When the transition state in the aqueous cleavage of the Hf-O bond of Hf(OSiH3)2(OH)-OSiH3 (a cluster model of a silicate of Hf) by acid hydrolysis with H3O⁺ (3 further explicit waters, etchant at 1 mol/L, hydrolysis; at this point: Hf-O breaks) is calculated with ωB97M-V/SMD//B3LYP-D4, the Wiberg bond index (WBI) for the Hf-O bond to the departing group is 0.11, the IAO partial charge of the central Hf is 1.74 e and the IAO atomic charge on the departing O atom is -0.87 e. We ran ωB97M-V/SMD//B3LYP-D4 on the third transition state in the aqueous cleavage of the Hf-O bond of Hf(OH)3-OSi(OH)3 (a cluster model of a silicate of Hf) by HF (3 further explicit waters, etchant at 1 mol/L, a path on which the metal first binds the new group; at this point: Hf-O breaks) and found that its Wiberg bond index (WBI) for the Hf-O bond to the departing group is 0.14. We ran ωB97M-V/SMD//B3LYP-D4 on the first transition state in the aqueous cleavage of the Hf-O bond of Hf(OH)3-OY(OH)2(H2O) (a cluster model of doped or mixed HfO2) by HF with H3O⁺ (3 further explicit waters, etchant at 1 mol/L, its parts already together, a path on which the metal first binds the new group; at this point: Hf-F forms) and found that its Wiberg bond index (WBI) for the Hf-O bond to the departing group is 0.52. When the transition state in the aqueous cleavage of Hf-O in the Hf(OH)$_{3}$-OHf(OH)$_{3}$ model cluster of HfO$_{2}$ by the OH⁻ ion (4 further explicit waters, etchant at 1 mol/L, hydrolysis; at this point: Hf-O breaks) is calculated with ωB97M-V/SMD//B3LYP-D4, the Wiberg bond index (WBI) for the Hf-O bond to the departing group is 0.11.